{"compound": "spinel Ni₂GeO₄", "system": "temperature: 600, mass of: Ge, mass: 180.9", "method": "Boltzmann equation in r2SCAN+U, with Ge's mass set to 180.9", "remark": "without scattering by spins", "lattice thermal conductivity along the b axis at 600 K (BTE, r2SCAN+U) with the atomic mass of one element modified [W m-1 K-1]": 14.54, "lattice thermal conductivity along the c axis at 600 K (BTE, r2SCAN+U, one element's mass altered) [W m-1 K-1]": 14.54}